Computed values

With LAK on r2SCAN geometries, we obtain for an O atom (bonded to 2 In and 1 Zn; 3.68 Å from the defect) at interstitial H (charge +1; as a hydroxyl; nearest metals Ga at 2.4 Å, In at 2.6 Å, In at 2.8 Å, Zn at 2.9 Å and Ga at 3.1 Å) in a-InGaZnO4 obtained at a quenching rate of 270 K ps⁻¹ (remark: such values missed their lab check; a learned potential made the glass) a quadrupole coupling C_Q of ¹⁷O of 4.89 MHz.